Calculated properties

Crystal	System	Method	Remark	Result
Zn substituting for Sc at the Σ5 (310)[001] symmetric tilt grain boundary in L1_2-Al3Sc	energetically preferred site, 1.06 nm² of boundary area per solute atom	r²SCAN	-	distance between the zinc solute and its closest aluminum neighbor 2.81 Å; distance between the zinc solute and its closest scandium neighbor 2.89 Å; Zn solute charge from Bader analysis -0.36 e; Voronoi atomic volume of segregated Zn 20.1 Å³
Zn_Cu substitutional defect at the coincidence interface of θ-CuAl2(001) terminated by Al and two graphene layers	most stable site, solute coverage 1 atom/1.08 nm², coincidence of 3:20 surface cells, twist angle 15°, in-plane strain in graphene of 3.5% and -0.4%	r2SCAN+rVV10	an idealized interface, with no sites tried inside the graphene	distance between the zinc solute and its closest aluminum neighbor 2.55 Å; distance between the zinc solute and its closest copper neighbor 2.57 Å; Voronoi atomic volume of segregated Zn 15.9 Å³